Calculated properties

r²SCAN predicts that Zr2Fe (#12) has a Zr 4d contribution to N(EF) in states per eV per Zr atom of 0.71 and a Fe 3d contribution to N(EF) in states per eV per Fe atom of 0.57.
r²SCAN predicts that Sr2PtZn3Sn4 (P-4m2) has a Sr 4d contribution to N(EF) in states per eV per Sr atom of 0.33, a Pt 5d contribution to N(EF) in states per eV per Pt atom of 0.34, a Zn 3d contribution to N(EF) in states per eV per Zn atom of 0.010, a Sn 5s contribution to N(EF) in states per eV per Sn atom of 0.050 and a Sn 5p contribution to N(EF) in states per eV per Sn atom of 0.41.
r²SCAN gives Zr2TiPtN (#123) a Zr 4d contribution to N(EF) in states per eV per Zr atom of 0.57, a Ti 3d contribution to N(EF) in states per eV per Ti atom of 0.98, a Pt 5d contribution to N(EF) in states per eV per Pt atom of 0.30 and a N 2p contribution to N(EF) in states per eV per N atom of 0.027.
r²SCAN predicts that NdRh2B2C (#139) has a Nd 5d contribution to N(EF) in states per eV per Nd atom of 0.28, a Rh 4d contribution to N(EF) in states per eV per Rh atom of 0.44, a B 2p contribution to N(EF) in states per eV per B atom of 0.17 and a C 2p contribution to N(EF) in states per eV per C atom of 0.29.
r²SCAN predicts that Sc2MgTi (P4/mmm) has a Sc 3d contribution to N(EF) in states per eV per Sc atom of 0.39 and a Ti 3d contribution to N(EF) in states per eV per Ti atom of 0.24.
r²SCAN gives ordered Mg2.5Zn0.5In (#139) a Zn 3d contribution to N(EF) in states per eV per Zn atom of 0.006, an In 5s contribution to N(EF) in states per eV per In atom of 0.084 and an In 5p contribution to N(EF) in states per eV per In atom of 0.34.
r²SCAN predicts that SrY3In2 (#26) has a Sr 4d contribution to N(EF) in states per eV per Sr atom of 0.21, an Y 4d contribution to N(EF) in states per eV per Y atom of 0.80, an In 5s contribution to N(EF) in states per eV per In atom of 0.008 and an In 5p contribution to N(EF) in states per eV per In atom of 0.15.
r²SCAN predicts that cubic Laves phase NbCo2 has a Nb 4d contribution to N(EF) in states per eV per Nb atom of 0.70 and a Co 3d contribution to N(EF) in states per eV per Co atom of 0.60.
r²SCAN gives BaIrAl6 (#123) a Ba 5d contribution to N(EF) in states per eV per Ba atom of 0.43, an Ir 5d contribution to N(EF) in states per eV per Ir atom of 0.31 and an Al 3p contribution to N(EF) in states per eV per Al atom of 0.31.
r²SCAN predicts that LaNiSi (#198) has a La 5d contribution to N(EF) in states per eV per La atom of 1.06, a La 4f contribution to N(EF) in states per eV per La atom of 0.12, a Ni 3d contribution to N(EF) in states per eV per Ni atom of 0.62 and a Si 3p contribution to N(EF) in states per eV per Si atom of 0.55.
r²SCAN+rVV10 predicts that MnNbTe5 (#63) has a Mn 3d contribution to N(EF) in states per eV per Mn atom of 0.17, a Nb 4d contribution to N(EF) in states per eV per Nb atom of 0.24, a Te 5s contribution to N(EF) in states per eV per Te atom of 0.008 and a Te 5p contribution to N(EF) in states per eV per Te atom of 0.21.
r²SCAN predicts that La2Ir4Sn3Sb (#115) has a La 5d contribution to N(EF) in states per eV per La atom of 0.54, a La 4f contribution to N(EF) in states per eV per La atom of 0.064, an Ir 5d contribution to N(EF) in states per eV per Ir atom of 0.30, a Sn 5s contribution to N(EF) in states per eV per Sn atom of 0.028, a Sn 5p contribution to N(EF) in states per eV per Sn atom of 0.29 and a Sb 5s contribution to N(EF) in states per eV per Sb atom of 0.010.